Calculated properties

Q: What does HSE06 on r2SCAN geometries give for a Ga atom (bonded to 4 O; 3.25 Å from the defect) at an O vacancy holding two H (charge 0; as two H on metals; the missing O was bonded to 2 In, 1 Ga and 1 Zn; nearest metals Ga at 1.8 Å, In at 2.2 Å, In at 2.3 Å, Zn at 2.3 Å and In at 3.6 Å) in InGaZnO4 (amorphous, quench rate = 270 K/ps) (remark: such values missed their lab check; a learned potential made the glass)?
A: The gallium-71 quadrupolar coupling C_Q is 16.9 MHz.